According to GLLB-SC, a 2D slab of ordered PtSe0.75S0.25Te has an average electron effective mass of 1.93 m_e. At the WC level, the AgAl(11-20) surface (R-3m) (10.2-Å-thick slab) shows a density of states N(E) averaged over approximately EF ± 0.2 eV of 0.378 states/eV per atom. According to TPSS, Hf at the Sc position in a sheet of Sc2Ge2S5 (25% Hf doping) has a computed largest spacing between adjacent energy levels near the Fermi level of 0.620 eV and a computed energy separation between the highest filled and lowest empty states of 0.000 eV. According to PW91, the ordered Hf0.5Ti0.5Si(100) surface (Pmn2_1) (7.4-Å-thick slab) has a work function Φ of 3.80 eV. According to HSE06+D3(BJ), the (110) surface of chalcopyrite BeSnAs2 (I-42d) (15.8 Å film) has an IP of 5.28 eV. According to PBE, a (110)-cut slab of gallium(III) phosphide (~10 Å thick, outermost P replaced by As) has an IP of 4.94 eV. According to PBE0@PBE, the (11-20) surface of MgZnO2 (R3m) (6.5 Å film) has an electron affinity χ of 2.91 eV. According to PBEsol, Zn at the Al position (site 1 of 2) in GaAl2BSb4 (P3m1) (substitution level 1/8) has an energy of substitution of 0.19 eV.